Simulation summary

When LaY2ScO6 (Cm) is calculated with MACE-MPA-0+D3(BJ) (machine-learned potential), the lowest q = 0 optical phonon frequency ν$_{opt}$ (minus sign if imaginary) is -34.76 cm^-1.
We ran PET-OMat-S (machine-learned potential) on Sr₃TiMoO₇ (I4mm) and found that its lowest q = 0 optical phonon frequency ν$_{opt}$ (minus sign if imaginary) is -42.62 cm^-1.
When a sheet of BiSbI6 (-0.8% biaxial strain in its plane) is calculated with SevenNet-l3i5+D3(BJ) (machine-learned potential), the lowest q = 0 optical phonon frequency ν$_{opt}$ (minus sign if imaginary) is 29.12 cm^-1.
We ran GGA-PBE on cubic SbK$_3$ and found that its lowest q = 0 optical phonon frequency ν$_{opt}$ (minus sign if imaginary) is 56.87 cm^-1 and its birefringence (n$_e$ − n$_o$) is 0.000.
We ran PET-OMat-S (machine-learned potential) on ZnReS$_4$ (P2/m, #10) and found that its lowest q = 0 optical phonon frequency ν$_{opt}$ (minus sign if imaginary) is 74.87 cm^-1.
When rutile-type VF$_2$ (-0.5% biaxial strain in the (001) plane) is calculated with MACE-MPA-0 (machine-learned potential), the lowest q = 0 optical phonon frequency ν$_{opt}$ (minus sign if imaginary) is 61.72 cm^-1.
When La$_2$YAlO$_6$ (C2/m, #12) is calculated with SevenNet-0 (machine-learned potential), the lowest q = 0 optical phonon frequency ν$_{opt}$ (minus sign if imaginary) is 76.33 cm^-1.
When InAlSb$_2$ (P$\bar{4}$m2, #115) (+1% uniaxial strain along [100]) is calculated with PBE+D3(BJ), the lowest q = 0 optical phonon frequency ν$_{opt}$ (minus sign if imaginary) is 47.91 cm^-1.
When ZnGeN$_2$ (R$\bar{3}$m, #166) (+1.5% biaxial strain in the (10-10) plane, other dimensions held) is calculated with GGA-PBEsol, the lowest q = 0 optical phonon frequency ν$_{opt}$ (minus sign if imaginary) is 60.78 cm^-1.
When epsilon-ZrH2 (I4/mmm) is calculated with GGA-PBEsol, the lowest q = 0 optical phonon frequency ν$_{opt}$ (minus sign if imaginary) is 1069 cm^-1.
When Hf$_4$InAlC$_2$ (P$\bar{6}$m2, #187) is calculated with PET-OMat-S (machine-learned potential), the lowest q = 0 optical phonon frequency ν$_{opt}$ (minus sign if imaginary) is 45.98 cm^-1.
We ran SevenNet-0 (machine-learned potential) on MgZn4O5 (R3m) and found that its lowest q = 0 optical phonon frequency ν$_{opt}$ (minus sign if imaginary) is 56.86 cm^-1.